Computed values

trigonal HfGaN$_{2}$ in P3m1 / r2SCAN+rVV10 / difference in reflectivity between polarization directions at a wavelength of 633 nm: 15 points
tetragonal Be$_{2}$PoSe in I$\bar{4}$2d, temperature: 300 / r²SCAN / r2SCAN-BTE phonon thermal conductivity at 300 K, maximised over all directions: 27.41 W/(m·K) / direction-averaged phonon thermal conductivity of the isotopically pure crystal at 300 K from the Boltzmann transport equation with r2SCAN: 28.35 W/(m·K) / r2SCAN BTE 4ph share of heat-carrying phonon scattering at T = 300 K: 4.0 % / phonon MFP at 50% of cumulative κ$_{L}$ at 300 K from the Boltzmann transport equation with r2SCAN: 308.1 nm / κ$_{L}$ along a at 300 K (BTE, r2SCAN): 24.98 W/(m·K) / component of the lattice thermal conductivity tensor along b at 300 K (DFT-r2SCAN, BTE): 24.98 W/(m·K)